DFT results

Within GGA-PBE, YNbN2 (P63/mmc) is found to have an E$_{f}$ of -1.4 eV atom⁻¹.